Formula & Symmetry & Case & Method & Remark & Resistivity at 300 K [μΩ cm] & expt. \\
\hline
Mo2IrRh & Cmmm & - & DFT (PBEsol) & - & 6.6 & - \\
GaOSc3 & Pmmm, No. 47 & - & DFT (r2SCAN) & doubtful & 31.7 & - \\
B2GeNb4Sn & P-6m2, No. 187 & - & DFT (r2SCAN) & - & 33.4 & - \\
Ba2CaSr & Cmmm, No. 65 & - & DFT (PBEsol) & - & 43.9 & - \\
OTi2 & Cmcm, No. 63 & - & DFT (PBEsol) & - & 30.2 & - \\
AgPt & P-6m2, No. 187 & - & DFT (r2SCAN) & - & 4.4 & - \\
N4NbRuTi2 & P3m1, No. 156 & - & DFT (r2SCAN) & doubtful & 163.2 & - \\
CNTi2 & I41/amd, No. 141 & - & DFT (r2SCAN) & - & 14.8 & - \\
NOZr3 & R32, No. 155 & - & DFT (PBEsol) & - & 73.8 & - \\
CNSi2Zr4 & P-3m1, No. 164 & - & DFT (PBEsol) & - & 25.1 & - \\
TaMoSi & Ima2 & - & DFT (r2SCAN) & - & 59.8 & - \\
CHf2Sn & R-3m, No. 166 & - & DFT (r2SCAN) & - & 22.5 & - \\
Ir6TiZr & P4/mmm, No. 123 & - & DFT (PBEsol) & - & 13.4 & - \\
Y2PdSi & Amm2 & - & DFT (PBEsol) & - & 53.1 & - \\
NbPdSi & I4mm, No. 107 & - & DFT (r2SCAN) & - & 66.3 & - \\
rock-salt HfN & Fm-3m & +2% biaxial strain in the (111) plane, other dimensions held & DFT (r2SCAN) & - & 19.7 & unstrained HfN (fcc, Fm-3m): resistivity 33 μΩ cm \\
GaNbTi2 & Fm-3m, No. 225 & - & DFT (PBEsol) & - & 26.3 & - \\
B6V2Zr & P6/mmm, No. 191 & in the NbV2B6 lattice & DFT (r2SCAN) & - & 8.7 & - \\
AlGa2Ir2Ti3Zn & Amm2, No. 38 & - & DFT (r2SCAN) & - & 95.6 & - \\
CIn2OV4 & P-3m1, No. 164 & - & DFT (r2SCAN) & - & 63.0 & - \\
Cu2GaGeLa & I4mm, No. 107 & in the LaRh2GaGe lattice & DFT (r2SCAN) & - & 16.1 & - \\
Cu5Sn & R32, No. 155 & - & DFT (PBEsol) & - & 7.1 & Cu5Sn (phase not stated): resistivity 27.5 μΩ cm (298 K) \\
OPtTi2Zr & I4/mcm, No. 140 & - & DFT (PBEsol) & - & 62.5 & - \\
AlGa2N2P & P3m1, No. 156 & -2% isotropic strain within the (11-20) plane & DFT (r2SCAN) & doubtful & 33.7 & - \\
BaInPdSi2 & I4mm, No. 107 & - & DFT (PBEsol) & - & 26.1 & - \\
C2STa3 & P63/mmc, No. 194 & - & DFT (PBEsol) & - & 32.8 & - \\
IrPtZnZr & I-4m2, No. 119 & - & DFT (PBEsol) & - & 8.8 & - \\
AgAl3 & Cmcm, No. 63 & - & DFT (r2SCAN) & - & 6.7 & - \\
MgPt6Sn & P4/mmm, No. 123 & in the MgPt6Al lattice & DFT (PBEsol) & - & 21.2 & - \\
TiWGeSi3 & C2 & - & DFT (PBEsol) & - & 30.4 & - \\
CuInZnZr & F-43m, No. 216 & - & DFT (PBEsol) & - & 28.4 & - \\
AgCuO2 & Pmmm, No. 47 & - & DFT (PBEsol) & - & 49.0 & - \\